First-principles data

According to r2SCAN meta-GGA, Mg2O3Sr (space group P-3m1, no. 164) has a shear modulus of 79.9 GPa and a Young's modulus of 199 GPa.
According to r²SCAN+U, CuGe4O12Y2 (space group P-1, no. 2) has a formation energy of -2.38 eV/atom.
At the r²SCANh level, LiNb2O5 (space group P1, no. 1) shows a calculated least direct gap of 1.33 eV, a calculated band gap with spin-orbit coupling of 1.14 eV, a density of 5.02 g/cm³ and an energy above competing phases of 48 meV/atom.
According to r²SCAN+rVV10, BaCuScTe3 (space group Cmcm, no. 63) has a calculated band gap of 0.42 eV.
At the r2SCAN meta-GGA level, a Fe13Rh3(110) slab (space group P4/mmm, no. 123) shows a surface energy of 2.43 J/m2.
According to r²SCAN+rVV10, Cu2Se3Si (space group Cc, no. 9) has a density of 5.32 g/cm³, an energy above competing phases of 17 meV/atom and a cohesive energy of 3.87 eV/atom. When it is measured, the density is 5.15 g/cm³ (β, monoclinic).
According to r2SCAN meta-GGA, AlFe3Mg2 (space group R-3m, no. 166) has a volume of 15.1 Å³/atom.
At the r²SCAN+U level, a BaLi2MnO8V2(2-1-12) slab (space group P-3, no. 147) shows a surface energy of 0.81 J/m2.